Computed values

| formula | symmetry | system | functional | remark | result | expt. |
|---|---|---|---|---|---|---|
| Ag5CuAl4 | Pm | neutral Ag vacancy (site 5 of 5), 40-atom cell | r2SCAN | - | density of electronic states g(E) within roughly 0.4 eV on either side of the Fermi level 0.243 states/eV per atom | - |
| orthorhombic Ti5Ga2Sn | Fmmm, orthorhombic | - | PBEsol | - | density of electronic states g(E) within roughly 0.4 eV on either side of the Fermi level 1.239 states/eV per atom | - |
| TaSe2 | P-6m2 | Sn substituting for Se (site 1 of 4), 1 in 32 | HSE06+D3(BJ) | doubtful: the cells may differ in a second way, such as a distortion that only some of them made, so their differences needn't come from the stated change | substitutional energy 1.43 eV | - |
| Sr2CdSb2 | Cmc21 | - | r2SCAN | - | formation energy from the elements -1.03 eV atom⁻¹ | - |
| hexagonal La2Ni3Ge(11-20) surface | P-6m2, hexagonal | 4.1 Å slab | PBEsol | - | vacuum work function 3.73 eV | - |
| tetragonal Mg4Cu5Zn | P4/mmm, tetragonal | - | SevenNet-0 (machine-learned potential) | without LO-TO splitting | highest phonon wavenumber at q = 0 (without LO–TO splitting) 272 cm^-1 | - |
| YTe2 | P4/nmm | (100) surface, 11.0 Å film | HSE12s | doubtful: it includes the strain energy of another functional's geometry | γ_surf 0.47 J/m² | - |
| gamma-trititanium pentoxide | - | Ca substitutional on Ti (Ca(Ti)) (site 2 of 2), 1 in every 12 substituted | PBEsol | - | substitutional energy -0.43 eV | - |
| orthorhombic AgSnCrSe3(010) surface | Cmcm, orthorhombic | 21.5 Å slab | PBEsol | - | γ_surf 0.28 J/m² | - |
| cubic YbPb3(111) surface | Pm-3m, cubic | 11.1 Å slab | r2SCAN | - | calculated band gap 0.00 eV | bulk YbPb3 (L1_2, Pm-3m): band gap 0 eV (a metal, no gap) |
| hexagonal Nb4NiInC2(11-20) surface | P-6m2, hexagonal | 4.7 Å slab | HISS | - | calculated band gap 0.00 eV | - |
| monoclinic Rh7Pt5 | C2/m, monoclinic | Au substitutional on Pt (Au(Pt)) (next to 3 Pt and 9 Rh), 20% Au-doped | r2SCAN | - | unit-cell parameter a 11.65 Å; b lattice parameter 3.856 Å; lattice parameter c 8.692 Å; average distance from the dopant site to its 12 nearest neighbors 2.769 Å; relative variation of the volume per atom 1.253 % | - |
| orthorhombic La2Ir5Ni5 | Pmmm, orthorhombic | Co substitutional on Ir (Co(Ir)) (next to 4 Ir and 4 Ni), 1 in every 10 substituted | r2SCAN | - | substitutional energy 1.04 eV | - |
| trigonal ZrSn2S6 | P-31m, trigonal | - | mTASK | - | calculated lowest direct band-gap energy E_dir 1.825 eV | - |
| trigonal MgCdSSe | P3m1, trigonal | neutral interstitial H (H(i)), periodic cell with 48 atoms | r2SCAN | - | max. displacement of host atoms 0.517 Å | - |
| Tc2P3 | C2/m | - | MACE-MPA-0 (machine-learned potential) | - | mean atomic volume 14.2 Å³ per atom | - |
| rhombohedral In4Ga3Sb7 | R3, rhombohedral | neutral Sb vacancy (V(Sb)) (site 1 of 3), periodic cell with 28 atoms | r2SCAN+D3(BJ) | - | calculated occupied-unoccupied gap 0.000 eV | - |
| Mg2Rh | - | (110) film, about 11 Å thick, with In for the outermost Mg | rMS-RPBEl | - | density of electronic states g(E) within roughly 0.2 eV on either side of the Fermi level 0.498 states/eV per atom | - |
| ZnBi2O4 | C2/m | (010) surface, 8.5 Å film | PBEsol+D3(BJ) | doubtful: it includes the strain energy of another functional's geometry | γ_surf 1.17 J/m² | - |
| β-silicon nitride | P6_3/m, hexagonal | Pd substitutional on Si (Pd(Si)), 1 in every 18 substituted | PBEsol | - | total spin moment per cell 2 μB; maximum spin magnetic moment on a single atom 0.634 μB | - |
| KHgSe | - | thin (001)-oriented layer, thickness ≈ 7 Å, indices referred to the ordered cell, Tl substituted for the outermost K | optB88-vdW | - | IP 4.25 eV | - |
| NbRh | Pmma | Cd substituting for Rh (site 2 of 2), 16.7% Cd | LDA | - | density of electronic states g(E) within roughly 0.4 eV on either side of the Fermi level 0.814 states/eV per atom | - |
| LiMgCl2Br | P21/m | (010) surface, 11.3 Å film | r2SCAN | - | conduction band minimum below the vacuum level 1.91 eV | - |
| tetragonal Nb3Ni2 | I4/mmm, tetragonal | - | LDA | - | density of electronic states g(E) within roughly 0.4 eV on either side of the Fermi level 0.993 states/eV per atom | - |